Calculated properties

transition-state theory on HSE06-D3(BJ)//r²SCAN+rVV10 predicts that the reaction O-H* + MoCl5 → O-MoCl4* + HCl at a full inhibitor layer of butyltrihydroxysilane (bound by Si(nBu)(OH)3 + H* → SiC4H11O2* + H2O; 2.8 per nm²), less one molecule per cell, on amorphous SiO2 with 4.1 OH per nm² (1.45 nm² cell, gas at 10 Pa) (remark: not checked against measurements; one patch of a glass that a learned potential made; the slab has a lower form; with estimated vibrations) has a log10(r_net / s⁻¹) per site at 250 °C, competing reactions neglected of 0.4, a log10(r_net / s⁻¹) per site at 400 °C, competing reactions neglected of 0.0 and a log10(r_net / s⁻¹) per site at 550 °C, competing reactions neglected of -0.3.